HSE06 gives the (010) surface plane of NbW<sub>2</sub>Mo<sub>3</sub> in #65 (19.0 Å thick) (remark: doubtful: it includes the strain energy of another functional's geometry) a specific surface energy of 4.46 J m-2.

SOGGA predicts that the (010) surface plane of In<sub>4</sub>GaAs<sub>3</sub>Sb<sub>2</sub> in #8 (8.7 Å thick) has an ionization potential (IP) of 4.70 eV.